Calculated properties

TPSS predicts that Ga3PAs2 (space group Imm2) has a V/N of 22 A^3/atom.

PBEsol gives 4H-zinc sulfide (space group #186) (initial symmetry P63mc, configuration 2) an energy per atom referenced to form 1 in space group P63mc of 0.22 meV/atom.